First-principles data

Compound, Case, Method, Remark, Result
Sc in place of one Mo atom 3.1 Å below the Si-terminated tetragonal MoSi2(112) surface, -, rev-vdW-DF2, -, height of the scandium atom over the uppermost atoms of the pristine surface -2.77 Å; Sc off-centering distance 0.30 Å; r(Sc–nearest Si) 2.65 Å; r(Sc–nearest Mo) 3.01 Å; Sc Bader charge 1.29 e; maximum host-atom displacement 1.01 Å
Si-terminated C54 TiSi2(111) slab with Sc substituted at one Si site 0.6 Å below the surface, unit cell with a < b < c, rev-vdW-DF2, "the clean surface is partly reconstructed; metastable, as a structure with a displaced host atom lies over 1 eV lower", height of the scandium atom over the uppermost atoms of the pristine surface 0.01 Å; Sc off-centering distance 0.63 Å; r(Sc–nearest Ti) 2.66 Å; r(Sc–nearest Si) 2.69 Å; Sc Bader charge 1.07 e; maximum host-atom displacement 0.38 Å
Ir(111) slab with a single Sc-for-Ir substitution at 4.4 Å depth, -, rev-vdW-DF2, -, height of the scandium atom over the uppermost atoms of the pristine surface -4.38 Å; Sc off-centering distance 0.02 Å; r(Sc–nearest Ir) 2.72 Å; Sc Bader charge 1.46 e; maximum host-atom displacement 0.07 Å